Computed values

At the HSE06 level, a Hf_Y-H_i pair in cubic yttrium oxide (energetically preferred configuration in each charge state) (remark: the pair may not be bound; not checked against measurements) shows a lowest principal value of the defect elastic dipole, q = +2, Fermi energy at the valence-band maximum (expansion positive) of -5.6 eV, an intermediate principal component of the defect elastic dipole in charge state +2, Fermi energy at the valence-band maximum, positive for a defect that expands the host of -2.0 eV and a largest elastic dipole eigenvalue at charge +2, Fermi energy at the valence-band maximum (positive if the lattice expands) of -1.1 eV.

According to r²SCAN, a F_O-Hf_La pair in hexagonal lanthanum oxide (energetically preferred configuration in each charge state) (remark: the supercell may bias an open shell's anisotropy; not checked against measurements) has a lowest principal value of the defect elastic dipole, q = -1, Fermi energy at the valence-band maximum (expansion positive) of -3.0 eV, an intermediate principal component of the defect elastic dipole in charge state -1, Fermi energy at the valence-band maximum, positive for a defect that expands the host of 1.9 eV and a largest elastic dipole eigenvalue at charge -1, Fermi energy at the valence-band maximum (positive if the lattice expands) of 6.6 eV.

At the r²SCAN level, a S_O-Sn_Hf pair in monoclinic hafnium oxide (P21/c, #14) (energetically preferred configuration in each charge state) (remark: not checked against measurements) shows a lowest principal value of the defect elastic dipole, q = +2, Fermi energy at the valence-band maximum (expansion positive) of 3.5 eV, an intermediate principal component of the defect elastic dipole in charge state +2, Fermi energy at the valence-band maximum, positive for a defect that expands the host of 11.6 eV and a largest elastic dipole eigenvalue at charge +2, Fermi energy at the valence-band maximum (positive if the lattice expands) of 17.8 eV.

According to r²SCAN, interstitial Pt in wurtzite ZnO (P63mc) (in the lowest form on its migration path) (remark: a rival form or path lies close; not checked against measurements) has a lowest eigenvalue of the elastic dipole tensor in charge state 0 (positive for lattice expansion) of 13.9 eV, a P_2 (q = 0), elastic dipole tensor eigenvalue with P_1 ≤ P_2 ≤ P_3 (positive for expansion) of 19.1 eV and a largest principal value of the elastic dipole tensor in charge state 0 (positive for lattice expansion) of 21.5 eV.

According to HSE06, a Be_B-C_N pair in cubic boron nitride (energetically preferred configuration in each charge state) (remark: not checked against measurements) has a lowest principal value of the defect elastic dipole, q = -1, Fermi energy at the valence-band maximum (expansion positive) of 7.6 eV, an intermediate principal component of the defect elastic dipole in charge state -1, Fermi energy at the valence-band maximum, positive for a defect that expands the host of 14.2 eV and a largest elastic dipole eigenvalue at charge -1, Fermi energy at the valence-band maximum (positive if the lattice expands) of 14.2 eV.

At the DD-r2SCAN level, a La_Hf-Si_Hf pair in hafnon (hafnium silicate) (energetically preferred configuration in each charge state) (remark: the pair may not be bound; not checked against measurements) shows a lowest principal value of the defect elastic dipole, q = -3, Fermi energy at the valence-band maximum (expansion positive) of 40.6 eV, an intermediate principal component of the defect elastic dipole in charge state -3, Fermi energy at the valence-band maximum, positive for a defect that expands the host of 45.5 eV and a largest elastic dipole eigenvalue at charge -3, Fermi energy at the valence-band maximum (positive if the lattice expands) of 49.9 eV.

According to HSE06, a Cl_O-V_O pair in α-quartz germanium dioxide (P3121, #152) (minimum-energy geometry along the jump path) (remark: the pair may not be bound; a rival form or path lies close; depends on the cell's size; not checked against measurements) has a lowest principal value of the defect elastic dipole, q = +3, Fermi energy at the valence-band maximum (expansion positive) of -10.9 eV, an intermediate principal component of the defect elastic dipole in charge state +3, Fermi energy at the valence-band maximum, positive for a defect that expands the host of 3.1 eV and a largest elastic dipole eigenvalue at charge +3, Fermi energy at the valence-band maximum (positive if the lattice expands) of 4.6 eV.

At the HSE06 level, a Nb_Sn-Zn_Sn pair in rutile tin dioxide (P42/mnm, #136) (energetically preferred configuration in each charge state) (remark: the supercell may bias an open shell's anisotropy; not checked against measurements) shows a lowest principal value of the defect elastic dipole, q = +1, Fermi energy at the valence-band maximum (expansion positive) of -0.3 eV, an intermediate principal component of the defect elastic dipole in charge state +1, Fermi energy at the valence-band maximum, positive for a defect that expands the host of 0.4 eV and a largest elastic dipole eigenvalue at charge +1, Fermi energy at the valence-band maximum (positive if the lattice expands) of 4.4 eV.

According to HSE06, a Hf_Si-Mg_Si pair in beta-silicon nitride (energetically preferred configuration in each charge state) (remark: not checked against measurements) has a lowest principal value of the defect elastic dipole, q = -2, Fermi energy at the valence-band maximum (expansion positive) of 20.3 eV, an intermediate principal component of the defect elastic dipole in charge state -2, Fermi energy at the valence-band maximum, positive for a defect that expands the host of 35.9 eV and a largest elastic dipole eigenvalue at charge -2, Fermi energy at the valence-band maximum (positive if the lattice expands) of 45.5 eV.

According to HSE06, B on C's site next to Mg on Si's site in 4H-SiC (P63mc) (in its lowest form at each charge) (remark: not checked against measurements) has a lowest principal value of the defect elastic dipole, q = -1, Fermi energy at the valence-band maximum (expansion positive) of 6.0 eV, an intermediate principal component of the defect elastic dipole in charge state -1, Fermi energy at the valence-band maximum, positive for a defect that expands the host of 19.5 eV and a largest elastic dipole eigenvalue at charge -1, Fermi energy at the valence-band maximum (positive if the lattice expands) of 24.5 eV.

According to r²SCAN, an Al_Si-F_O pair in alpha-quartz silica (energetically preferred configuration in each charge state) (remark: the pair may not be bound; not checked against measurements) has a lowest principal value of the defect elastic dipole, q = -2, Fermi energy at the valence-band maximum (expansion positive) of -2.2 eV, an intermediate principal component of the defect elastic dipole in charge state -2, Fermi energy at the valence-band maximum, positive for a defect that expands the host of 3.5 eV and a largest elastic dipole eigenvalue at charge -2, Fermi energy at the valence-band maximum (positive if the lattice expands) of 5.9 eV.

At the HSE06 level, the C_i defect in zincblende gallium phosphide (minimum-energy geometry along the jump path) (remark: not checked against measurements) shows a lowest principal value of the defect elastic dipole, q = +2, Fermi energy at the valence-band maximum (expansion positive) of -1.2 eV, an intermediate principal component of the defect elastic dipole in charge state +2, Fermi energy at the valence-band maximum, positive for a defect that expands the host of 8.4 eV and a largest elastic dipole eigenvalue at charge +2, Fermi energy at the valence-band maximum (positive if the lattice expands) of 18.3 eV.

At the r²SCAN level, a C_Al-Ge_Al pair in corundum (alumina) (energetically preferred configuration in each charge state) (remark: not checked against measurements) shows a lowest eigenvalue of the elastic dipole tensor in charge state 0 (positive for lattice expansion) of 0.4 eV, a P_2 (q = 0), elastic dipole tensor eigenvalue with P_1 ≤ P_2 ≤ P_3 (positive for expansion) of 0.4 eV and a largest principal value of the elastic dipole tensor in charge state 0 (positive for lattice expansion) of 6.0 eV.

According to r²SCAN, interstitial Au in zinc-blende ZnS (F-43m) (in the lowest form on its migration path) (remark: not checked against measurements) has a lowest principal value of the defect elastic dipole, q = +1, Fermi energy at the valence-band maximum (expansion positive) of 12.1 eV, an intermediate principal component of the defect elastic dipole in charge state +1, Fermi energy at the valence-band maximum, positive for a defect that expands the host of 14.5 eV and a largest elastic dipole eigenvalue at charge +1, Fermi energy at the valence-band maximum (positive if the lattice expands) of 16.9 eV.

At the DD-r2SCAN level, a Ca_Al-Ti_Al pair in wurtzite aluminum nitride (energetically preferred configuration in each charge state) (remark: not checked against measurements) shows a lowest eigenvalue of the elastic dipole tensor in charge state 0 (positive for lattice expansion) of 14.6 eV, a P_2 (q = 0), elastic dipole tensor eigenvalue with P_1 ≤ P_2 ≤ P_3 (positive for expansion) of 23.2 eV and a largest principal value of the elastic dipole tensor in charge state 0 (positive for lattice expansion) of 23.9 eV.

At the DD-r2SCAN level, a Na_Ca-Na_Ca pair in fluorite calcium fluoride (energetically preferred configuration in each charge state) (remark: the spin is unsure; the supercell may bias an open shell's anisotropy; not checked against measurements) shows a lowest principal value of the defect elastic dipole, q = +1, Fermi energy at the valence-band maximum (expansion positive) of -4.1 eV, an intermediate principal component of the defect elastic dipole in charge state +1, Fermi energy at the valence-band maximum, positive for a defect that expands the host of 6.2 eV and a largest elastic dipole eigenvalue at charge +1, Fermi energy at the valence-band maximum (positive if the lattice expands) of 8.9 eV.

At the HSE06 level, Sn on Si's site next to Te on Si's site in diamond cubic Si (Fd-3m) (in its lowest form at each charge) shows a lowest principal value of the defect elastic dipole, q = +1, Fermi energy at the valence-band maximum (expansion positive) of 11.2 eV, an intermediate principal component of the defect elastic dipole in charge state +1, Fermi energy at the valence-band maximum, positive for a defect that expands the host of 15.7 eV and a largest elastic dipole eigenvalue at charge +1, Fermi energy at the valence-band maximum (positive if the lattice expands) of 15.7 eV.

According to HSE06, a B_C-Ge_C pair in diamond (carbon) (energetically preferred configuration in each charge state) (remark: the pair may not be bound) has a lowest principal value of the defect elastic dipole, q = -1, Fermi energy at the valence-band maximum (expansion positive) of 36.6 eV, an intermediate principal component of the defect elastic dipole in charge state -1, Fermi energy at the valence-band maximum, positive for a defect that expands the host of 36.6 eV and a largest elastic dipole eigenvalue at charge -1, Fermi energy at the valence-band maximum (positive if the lattice expands) of 36.9 eV.

According to DD-r2SCAN, a Mn_Ga-Zn_Ga pair in hexagonal gallium nitride (energetically preferred configuration in each charge state) (remark: not checked against measurements) has a lowest eigenvalue of the elastic dipole tensor in charge state 0 (positive for lattice expansion) of -1.2 eV, a P_2 (q = 0), elastic dipole tensor eigenvalue with P_1 ≤ P_2 ≤ P_3 (positive for expansion) of 0.1 eV and a largest principal value of the elastic dipole tensor in charge state 0 (positive for lattice expansion) of 5.8 eV.

According to HSEsol, Hf on Ga's site next to Li on Ga's site in β-Ga2O3 (C2/m) (in its lowest form at each charge) (remark: the supercell may bias an open shell's anisotropy; not checked against measurements) has a lowest principal value of the defect elastic dipole, q = +1, Fermi energy at the valence-band maximum (expansion positive) of 9.2 eV, an intermediate principal component of the defect elastic dipole in charge state +1, Fermi energy at the valence-band maximum, positive for a defect that expands the host of 12.2 eV and a largest elastic dipole eigenvalue at charge +1, Fermi energy at the valence-band maximum (positive if the lattice expands) of 13.5 eV.

According to HSE06, a Be_Ga-H_i pair in zincblende gallium arsenide (F-43m, #216) (energetically preferred configuration in each charge state) has a lowest eigenvalue of the elastic dipole tensor in charge state 0 (positive for lattice expansion) of -1.9 eV, a P_2 (q = 0), elastic dipole tensor eigenvalue with P_1 ≤ P_2 ≤ P_3 (positive for expansion) of -1.9 eV and a largest principal value of the elastic dipole tensor in charge state 0 (positive for lattice expansion) of 2.0 eV.

According to r²SCAN, Ca on Zr's site next to Si on Zr's site in monoclinic ZrO2 (P21/c) (in its lowest form at each charge) (remark: not checked against measurements) has a lowest principal value of the defect elastic dipole, q = -2, Fermi energy at the valence-band maximum (expansion positive) of -6.4 eV, an intermediate principal component of the defect elastic dipole in charge state -2, Fermi energy at the valence-band maximum, positive for a defect that expands the host of 11.0 eV and a largest elastic dipole eigenvalue at charge -2, Fermi energy at the valence-band maximum (positive if the lattice expands) of 19.4 eV.

At the RPBE level, Pt on Zr's site in rock-salt ZrN (Fm-3m) (remark: not checked against measurements) shows a lowest eigenvalue of the elastic dipole tensor (positive for lattice expansion) of 6.4 eV, an intermediate principal elastic dipole component (sign convention: positive = expansive) of 6.7 eV and a largest eigenvalue of the defect force-dipole tensor (positive when the defect expands the lattice) of 10.9 eV.

At the r²SCAN level, a Mg_Hf-V_O pair in HZO (HfZrO4) (Pc, #7) (ordered alloy, ground-state structure in each charge state) (remark: not checked against measurements) shows a lowest eigenvalue of the elastic dipole tensor in charge state 0 (positive for lattice expansion) of -5.6 eV, a P_2 (q = 0), elastic dipole tensor eigenvalue with P_1 ≤ P_2 ≤ P_3 (positive for expansion) of 2.2 eV and a largest principal value of the elastic dipole tensor in charge state 0 (positive for lattice expansion) of 4.9 eV.